When β-HfNI (at 300 K) is calculated with r2SCAN+rVV10, the median phonon mean free path for heat conduction is 51 nm, the median v_g of heat-carrying phonons is 2.3 km/s and the thermal-conductivity-weighted median phonon lifetime is 21 ps.
We ran r2SCAN+U on Ba3Fe2WO9 (P-3m1) (at 300 K) and found that its median phonon mean free path for heat conduction is 21 nm, its median v_g of heat-carrying phonons is 2.8 km/s and its thermal-conductivity-weighted median phonon lifetime is 7.1 ps.
We ran DFT (r2SCAN) on B4TeO8 (C2/c) (at 300 K) and found that its median phonon mean free path for heat conduction is 29 nm, its median v_g of heat-carrying phonons is 3.8 km/s and its thermal-conductivity-weighted median phonon lifetime is 9.3 ps.
When LaSi3N5 (P212121) (at 300 K) is calculated with DFT (r2SCAN), the median phonon mean free path for heat conduction is 150 nm, the median v_g of heat-carrying phonons is 3.5 km/s and the thermal-conductivity-weighted median phonon lifetime is 34 ps.